{"formula": "pristine In0.5Ga0.5As (110) facet", "case": "surface As atom (bonded to H, 2 Ga and In; 0.6 Å below the adsorbate-free surface's top heavy atom) beside reacted HCl (split into Cl (on In) and H (on As)), areal coverage of 0.69 per square nanometer", "xc": "r2SCAN ΔSCF on r2SCAN+rVV10 geometries", "remark": "its lab check passed, but had no case like this; the alloy is an ordered stand-in; its calibration, in a metal, may not carry over; other products may be lower", "As 3d5/2 BE (vs. E_vac of the adsorbate-free surface, one-point calibration to experiment) [eV]": 46.23}
{"formula": "pristine GaAs (110) facet", "case": "surface As atom (bonded to 3 Ga, and to Ti of the adsorbate; 0.2 Å below the adsorbate-free surface's top heavy atom) beside intact adsorbed Ti(NMe2)4, areal coverage of 0.74 per square nanometer", "xc": "HSE06 ΔSCF on r2SCAN+rVV10 geometries", "remark": "its lab check passed, but had no case like this; its calibration, in a metal, may not carry over", "As 3d5/2 BE (vs. E_vac of the adsorbate-free surface, one-point calibration to experiment) [eV]": 45.26}